Calculated properties

According to r²SCAN, Sr3CaCu2 [Pm] has a density of 3.27 g/cm³, an energy above competing phases of 32 meV/atom, a cohesive energy of 2.57 eV/atom and a states at Fermi level of 0.83 per eV per atom.
At the r²SCAN level, tetragonal ReVSr₂O₆ [I4/mmm, tetragonal] shows a density of 7.04 g/cm³, an energy above competing phases of 51 meV/atom, a cohesive energy of 5.98 eV/atom and a states at Fermi level of 0.24 per eV per atom.
At the r²SCAN level, rhombohedral Co₃Zr₂Si [R-3m, rhombohedral] shows a density of 7.87 g/cm³, an energy above competing phases of 63 meV/atom, a cohesive energy of 5.51 eV/atom and a states at Fermi level of 0.62 per eV per atom.
According to r²SCAN, orthorhombic Ga₃Sr₂ [Cmcm, orthorhombic] has a density of 4.58 g/cm³, an energy above competing phases of 9 meV/atom, a cohesive energy of 2.97 eV/atom and a states at Fermi level of 0.51 per eV per atom.
At the r²SCAN level, AgMn2FeTe4 [P2221] shows a density of 5.35 g/cm³ and a cohesive energy of 3.21 eV/atom.
According to r2SCAN+U, Sr3Co2IrO9 [P-3m1] has a density of 6.70 g/cm³.
At the r2SCAN+U level, monoclinic Co₂BaKO₄ [P2₁, monoclinic] shows a density of 4.60 g/cm³ and an energy above competing phases of 37 meV/atom.
At the r2SCAN+rVV10 level, CuNb₂C MAX phase shows a density of 7.84 g/cm³, an energy above competing phases of 199 meV/atom, a cohesive energy of 6.59 eV/atom and a states at Fermi level of 0.64 per eV per atom.
According to PBE, AlB2-type TiB₂ [P6/mmm, hexagonal] has a density of 4.50 g/cm³, a cohesive energy of 6.99 eV/atom and a states at Fermi level of 0.13 per eV per atom. In experiments on it, the density is 4.5 g/cm³ (hexagonal, hP3) and the cohesive energy is 435 kcal/mol (298 K).
According to r²SCAN, monoclinic Li₄TeO₄ [Cm, monoclinic] has a density of 3.08 g/cm³ and a cohesive energy of 3.88 eV/atom.
At the r2SCAN+U level, tetragonal Cr₂MgK₄F₁₁ [P4/mmm, tetragonal] shows a density of 3.13 g/cm³ and an energy above competing phases of 34 meV/atom.
According to r2SCAN+rVV10, tetragonal Rh₂CsP₂ [I4/mmm, tetragonal] has a density of 6.09 g/cm³, an energy above competing phases of -110 meV/atom, a cohesive energy of 4.77 eV/atom and a states at Fermi level of 0.26 per eV per atom.
At the r2SCAN+rVV10 level, rhombohedral BaGe₇P₁₂ [R-3, rhombohedral] shows a density of 3.93 g/cm³, an energy above competing phases of -32 meV/atom and a cohesive energy of 3.89 eV/atom.
According to r²SCAN, tetragonal Ti₅SiSb₂ [I4/mcm, tetragonal] has a density of 6.14 g/cm³, an energy above competing phases of -36 meV/atom, a cohesive energy of 4.85 eV/atom and a states at Fermi level of 0.79 per eV per atom.
At the r2SCAN+rVV10 level, TlInO2 [Ima2] shows a density of 8.06 g/cm³ and a cohesive energy of 3.99 eV/atom.
According to r²SCAN, rhombohedral ThBa₂Sb₄ [R-3m, rhombohedral] has a density of 6.26 g/cm³, an energy above competing phases of 86 meV/atom, a cohesive energy of 3.92 eV/atom and a states at Fermi level of 0.12 per eV per atom.